rev-vdW-DF2 gives trigonal ZrP$_2$O$_6$F$_2$ [P$\bar{3}$m1] an E$_f$ of -2.85 eV/atom.
DFT-LDA gives monoclinic Hg$_2$Cd$_3$ZnO$_6$ [Cm] (remark: doubtful: it includes the strain energy of another functional's geometry) an E$_f$ of -1.07 eV/atom.
r2SCAN meta-GGA predicts that hexagonal NbTiCN [P$\bar{6}$m2] has an E$_f$ of -1.16 eV/atom.
DFT (PBEsol) gives orthorhombic Cu$_3$Ba$_2$O$_5$ [Cmmm] an E$_f$ of -1.46 eV/atom.
RPA@r2SCAN gives cubic ordered Mo$_{0.25}$W$_{0.75}$ [Fm$\bar{3}$m] an E$_f$ of 0.01 eV/atom.
OFR2 gives Pt3AuSb8 [R-3] (remark: doubtful: it includes the strain energy of another functional's geometry) an E$_f$ of -0.40 eV/atom.
TM predicts that Zr2TaSi2 [P4/mbm] (remark: doubtful: it includes the strain energy of another functional's geometry) has an E$_f$ of -0.97 eV/atom.
DFT (PBEsol) predicts that orthorhombic Sn$_2$Hg$_4$SiGeAs$_8$ [Amm2] has an E$_f$ of 0.05 eV/atom.
WC predicts that monoclinic ZnBa$_2$NSb [P2$_1$/m] has an E$_f$ of -0.90 eV/atom.
DFT-LDA predicts that NbSn2PtTe2Se6 [P-1] (remark: doubtful: it includes the strain energy of another functional's geometry) has an E$_f$ of -0.35 eV/atom.
SevenNet-l3i5+D3(BJ) (machine-learned potential) gives a 2D slab of monoclinic ZnSn$_4$MgO$_6$ [Cm] (thickness 1 layer) an E$_f$ of -1.38 eV/atom.
HSE06 hybrid DFT predicts that CsO3 [P21/c] (remark: doubtful: it includes the strain energy of another functional's geometry) has an E$_f$ of -0.36 eV/atom.
MACE-MPA-0 (machine-learned potential) predicts that trigonal Pd$_2$Co$_3$ [P3m1] has an E$_f$ of 0.08 eV/atom.
In experiments on LiCl (NaCl type, Fm-3m), the formation enthalpy is -401.7 kJ/mol, or -2.082 eV/atom (298 K). r2SCAN meta-GGA gives hexagonal LiCl [P6$_3$/mmc] an E$_f$ of -2.07 eV/atom.
r2SCAN meta-GGA predicts that rhombohedral InScO [R$\bar{3}$m] has an E$_f$ of -2.23 eV/atom.
rev-vdW-DF2 gives orthorhombic NiCoB$_2$ [Pmc2$_1$] (remark: doubtful: it includes the strain energy of another functional's geometry) an E$_f$ of -0.32 eV/atom.
r2SCAN meta-GGA gives orthorhombic Cu$_5$AgNi$_2$ [Pmm2] an E$_f$ of 0.10 eV/atom.
vdW-DF predicts that monoclinic GaIn$_5$N$_2$As$_4$ [Cm] (remark: doubtful: it includes the strain energy of another functional's geometry) has an E$_f$ of 0.05 eV/atom.
SevenNet-l3i5 (machine-learned potential) predicts that orthorhombic ordered Hf$_3$Te$_{0.5}$S$_{0.5}$ [I222] has an E$_f$ of -0.57 eV/atom.
TM predicts that tetragonal WTa$_2$O$_6$ [P4$_2$/mnm] (remark: doubtful: it includes the strain energy of another functional's geometry) has an E$_f$ of -2.35 eV/atom.
r2SCAN meta-GGA gives orthorhombic SnCa$_2$O$_4$ [Pbam] an E$_f$ of -2.76 eV/atom.
PET-OMAD-S (machine-learned potential) predicts that rhombohedral SnCdPb$_2$Se$_4$ [R3m] has an E$_f$ of -0.49 eV/atom.
DFT-LDA gives orthorhombic HfPbO$_3$ [Ima2] (remark: doubtful: it includes the strain energy of another functional's geometry) an E$_f$ of -2.83 eV/atom.
BEEF-vdW predicts that Fe3PtPd2 [Pmmm] (remark: doubtful: it includes the strain energy of another functional's geometry) has an E$_f$ of -0.08 eV/atom.
DFT-LDA gives monoclinic ZrMgK$_2$Se$_3$S [Pm] (remark: doubtful: it includes the strain energy of another functional's geometry) an E$_f$ of -1.42 eV/atom.
DFT (PBEsol) predicts that Ba3Ca [P4/mmm] has an E$_f$ of 0.02 eV/atom.
DFT (PBEsol) gives Ag2Cu3 [P4/nmm] an E$_f$ of 0.04 eV/atom.
PET-OMat-S (machine-learned potential) gives tetragonal ZnCdGe$_2$As$_4$ [I$\bar{4}$] an E$_f$ of -0.11 eV/atom.
WC gives monoclinic Al$_5$PSb$_3$As [Cm] an E$_f$ of -0.28 eV/atom.
SevenNet-0 (machine-learned potential) predicts that tetragonal ordered Nb$_2$W$_{0.5}$Mo$_{2.5}$ [P4/mmm] has an E$_f$ of -0.18 eV/atom.
SOGGA predicts that a sheet of W2Se3Te [Pm] (1 layer) (remark: doubtful: it includes the strain energy of another functional's geometry) has an E$_f$ of -0.38 eV/atom.
PET-OMat-S (machine-learned potential) gives tetragonal ZrCaP [P4/nmm] an E$_f$ of -0.95 eV/atom.